DFT results

1. amorphous TiO2 with 4.1 OH/nm², reaction Ru(EtCp)(NC4H4) → RuC11H13N(H)* (in which the surface's O-H bond parts, with what it took from the surface in brackets; Ru(EtCp)(NC4H4) = (ethylcyclopentadienyl)(pyrrolyl)ruthenium), 1.46 nm² cell, gas at 10 Pa: transition-state theory on r2SCAN+rVV10 (remark: this method missed its lab check on sticking probabilities; no saddle was found; one patch of a glass that a learned potential made; the product can fall back, so it assumes a further step that takes 1 s) log₁₀ of the net reaction rate per surface site (s⁻¹) at 150 °C, side reactions ignored -0.2, log₁₀ of the net reaction rate per surface site (s⁻¹) at 250 °C, side reactions ignored -0.1, log₁₀ of the net reaction rate per surface site (s⁻¹) at 350 °C, side reactions ignored -1.6, log₁₀ of the net reaction rate per surface site (s⁻¹) at 450 °C, side reactions ignored -3.4
2. clean Cu(111), reaction AlMe3 → AlMe2* + Me* (AlMe3 = trimethylaluminium) at a full inhibitor layer of acetic acid (bound by AcOH → C2H3O2* + ½ H2; 6.7 per nm²), 1.48 nm² cell, gas at 10 Pa: transition-state theory on optB88-vdW//r2SCAN+rVV10 (remark: not checked against measurements; from a constrained structure, not a true saddle; the inhibitors move aside, over an unknown barrier; with estimated vibrations) log₁₀ of the net reaction rate per surface site (s⁻¹) at 150 °C, side reactions ignored -1.9, log₁₀ of the net reaction rate per surface site (s⁻¹) at 250 °C, side reactions ignored -1.5, log₁₀ of the net reaction rate per surface site (s⁻¹) at 350 °C, side reactions ignored -1.4
3. amorphous Al2O3 with 7.2 OH/nm², reaction [C2H5O]* + Mo(NtBu)2(NMe2)2 → NMe2* + [C2H5O]Mo(NtBu)2(NMe2) (Mo(NtBu)2(NMe2)2 = bis(tert-butylimido)bis(dimethylamido)molybdenum) at a full inhibitor layer of ethanol (bound by EtOH + OH* → C2H5O* + H2O; 5.4 per nm²), 1.11 nm² cell, gas at 10 Pa: transition-state theory on r2SCAN+rVV10 (remark: not checked against measurements; crowded by its periodic images; from a constrained structure, not a true saddle; in the adsorbed product the ligand only bridges to the surface; one patch of a glass that a learned potential made; the constraint may raise the top; the products lie above the transition state; the slab has a lower form; with estimated vibrations) log₁₀ of the net reaction rate per surface site (s⁻¹) at 150 °C, side reactions ignored -18.6, log₁₀ of the net reaction rate per surface site (s⁻¹) at 250 °C, side reactions ignored -16.2, log₁₀ of the net reaction rate per surface site (s⁻¹) at 350 °C, side reactions ignored -14.5
4. amorphous SiO2 with 4.1 OH per nm², reaction [C7H17NO2Si]H* + Ru(EtCp)2 → [C7H17NO2Si]Ru(EtCp)* + EtCpH (Ru(EtCp)2 = bis(ethylcyclopentadienyl)ruthenium) at a full inhibitor layer of (3-aminopropyl)triethoxysilane (bound by APTES + H* → SiC7H18NO2* + C2H6O; 1.4 per nm²), less one molecule per cell,, 1.45 nm² cell, gas at 10 Pa: transition-state theory on rev-vdW-DF2//r2SCAN+rVV10 (remark: not checked against measurements; an unconfirmed saddle; one patch of a glass that a learned potential made; other bonds change too; the product can fall back, so it assumes a further step that takes 1 s; the separated products may be too high; the slab has a lower form; with estimated vibrations) log₁₀ of the net reaction rate per surface site (s⁻¹) at 150 °C, side reactions ignored -26.1, log₁₀ of the net reaction rate per surface site (s⁻¹) at 250 °C, side reactions ignored -22.8, log₁₀ of the net reaction rate per surface site (s⁻¹) at 350 °C, side reactions ignored -20.0
5. clean Co(0001), reaction Ru(tmm)(CO)3 → Ru(tmm)(CO)2* + CO* (Ru(tmm)(CO)3 = tricarbonyl(trimethylenemethane)ruthenium) at a full inhibitor layer of acetic acid (bound by AcOH → C2H3O2* + ½ H2; 6.8 per nm²), 1.47 nm² cell, gas at 10 Pa: transition-state theory on rev-vdW-DF2//r2SCAN+rVV10 (remark: not checked against measurements; a structure isn't fully relaxed; a surface atom is drawn up, over an unknown barrier; from a constrained structure, not a true saddle; the final products' energy is unknown; the inhibitors move aside, over an unknown barrier; with estimated vibrations) log₁₀ of the net reaction rate per surface site (s⁻¹) at 150 °C, side reactions ignored -37.1, log₁₀ of the net reaction rate per surface site (s⁻¹) at 250 °C, side reactions ignored -30.2, log₁₀ of the net reaction rate per surface site (s⁻¹) at 350 °C, side reactions ignored -25.6
6. Mo(110) with a (2×1) overlayer of 0.5 ML O in threefold hollow sites, reaction aniline → C6H6N* + H* (by C-H scission, with the H going to the surface's O), 1.12 nm² cell, gas at 10 Pa: transition-state theory on rev-vdW-DF2//r2SCAN+rVV10 (remark: this method missed its lab check on sticking probabilities; the product can fall back, so it assumes a further step that takes 1 s; with estimated vibrations) log₁₀ of the net reaction rate per surface site (s⁻¹) at 150 °C, side reactions ignored -7.5, log₁₀ of the net reaction rate per surface site (s⁻¹) at 250 °C, side reactions ignored -8.8, log₁₀ of the net reaction rate per surface site (s⁻¹) at 350 °C, side reactions ignored -9.7, log₁₀ of the net reaction rate per surface site (s⁻¹) at 450 °C, side reactions ignored -10.3
7. amorphous Si3N4 with 4.3 NH2 and 4.3 NH per nm², reaction N-H* + WF6 → N-WF5* + HF at a full inhibitor layer of acetylacetone (enol) (bound by Hacac + NH2* → C5H7O2* + NH3; 3.4 per nm²), less one molecule per cell,, 1.16 nm² cell, gas at 10 Pa: transition-state theory on HSE06-D3(BJ)//r2SCAN+rVV10 (remark: not checked against measurements; from a constrained structure, not a true saddle; its edge-sharing tetrahedra may be unusually reactive; one patch of a glass that a learned potential made; the slab has a lower form; with estimated vibrations) log₁₀ of the net reaction rate per surface site (s⁻¹) at 250 °C, side reactions ignored -9.0, log₁₀ of the net reaction rate per surface site (s⁻¹) at 400 °C, side reactions ignored -6.8, log₁₀ of the net reaction rate per surface site (s⁻¹) at 550 °C, side reactions ignored -5.3
8. clean W(110), reaction Mo(CO)6 → Mo(CO)5* + CO* at a full inhibitor layer of trimethoxy(propyl)silane (bound by Si(nPr)(OMe)3 → SiC5H13O2* + CH2O* + ½ H2; 2.0 per nm²), less one molecule per cell,, 1.48 nm² cell, gas at 10 Pa: transition-state theory on rev-vdW-DF2//r2SCAN+rVV10 (remark: not checked against measurements; from a constrained structure, not a true saddle; the reference layer relaxed to a lower form; with estimated vibrations) log₁₀ of the net reaction rate per surface site (s⁻¹) at 150 °C, side reactions ignored 4.2, log₁₀ of the net reaction rate per surface site (s⁻¹) at 250 °C, side reactions ignored 4.2, log₁₀ of the net reaction rate per surface site (s⁻¹) at 350 °C, side reactions ignored 4.1